formula	symmetry	system	theory	remark	result
gas-phase reaction MoO2Cl2(OH2) → MoO2Cl2 + H2O	-	-	r²SCAN-D4//PBE0-D3(BJ)	this method missed its lab check	ΔH_diss(298 K) of the bond 33.0 kJ/mol
one Ta atom on free-standing monolayer 1H-MoS2 with Nb in place of one Mo	-	-	HSE06+rVV10 on r²SCAN+rVV10 geometries	not checked against measurements; a trap on the path costs more to leave; assumes that the spin changes freely	Eb for penetration through the sheet, from the landing site 1.22 eV
gaseous RhCp(CNMe)	-	name: (cyclopentadienyl)(methyl isocyanide)rhodium	ωB97M-V//ωB97X-D3(BJ)	a ground state's spin is unsure	2S+1 (ground state) 3
CuAl2	I4/mcm	stoichiometric crystal	RPBE + transition-state theory with r²SCAN vibrations	the same calculation in r2SCAN missed its lab check on diffusion in compounds; a lower path may exist	in-plane (basal) diffusion activation energy Q of Cu at 300 °C (net atomic transport, not tracer) 1.96 eV; log10[D_Cu (cm² s⁻¹)] for net mass transport, not tracer diffusion, at 100 °C, ⊥ c -26.3; log10[D_Cu (cm² s⁻¹)] for net mass transport, not tracer diffusion, at 300 °C, ⊥ c -17.1; log10[D_Cu (cm² s⁻¹)] for net mass transport, not tracer diffusion, at 400 °C, ⊥ c -14.5
atomic Ir adsorbed on Ir(211) precovered with 7.3 CO per nm²	-	periodic surface cell of 1.09 square nanometres	r²SCAN+rVV10//rev-vdW-DF2	the same calculation in rev-vdW-DF2 missed its lab check on clean surfaces; the layer has a lower arrangement that the search missed	formation energy relative to Ir(s) 0.85 eV; adsorption energy penalty vs. the clean surface (positive = weaker binding) 0.33 eV
bare NiSi(010), in the setting Pnma, whose b is the shortest axis	-	full inhibitor layer of butanethiol (bound by BuSH → C4H9S* + H*), 1.13 nm² cell, 4.4 molecules per nm²	r²SCAN+rVV10	this method missed its lab check on layers' densities and losses; the slab has a lower form	mean energy of reaction per molecule -1.97 eV; reaction energy of putting back the most weakly held molecule -1.72 eV
Zr-O bond breaking by OH⁻(aq) in ZrO2 modeled as a ZrF3-OZr(OH)3 cluster	-	hydrolysis in 1 M etchant with 3 extra explicit solvent waters	ωB97M-V/SMD//B3LYP-D4	this method missed its lab check; includes the metal's uptake of water; the metal may hold too few waters; forms with a further bridge, which can be much lower, were left out	free energy of the pre-reaction complex with respect to the isolated reactants at 25 °C -140.4 kJ/mol; ΔG‡ (Zr–O cleavage, 25 °C, vs. separated reactants) -78.0 kJ/mol; ΔGPC relative to isolated reactants (T = 25 °C) -124.4 kJ/mol
hydroxylated m-HfO2(-111) with terminal and bridging OH coverages of 2.3 and 2.3 nm⁻²	-	Hf atom (in C5H6HfO; bonded to O and 5 C, and to 3 O of the surface) of the adsorbed product of the step (O)2Hf(C5H5)(NMe2)* + H2O → (O)2Hf(C5H5)(OH)* + HNMe2 (earlier: HfCp(NMe2)3 binds at O-H and loses NMe2 as HNMe2, then the grafted group loses NMe2 as HNMe2 to another O-H), adsorption density 0.76 nm⁻²	HSE06 ΔSCF on r²SCAN+rVV10 geometries	its lab check passed, but had no case like this; its calibration, in a metal, may not carry over; the product may have lower forms; less sure for a transition metal in a compound	Hf 4f7/2 core ionization energy (relative to the vacuum level of the surface with no adsorbate, calibrated using one experimental peak) 21.10 eV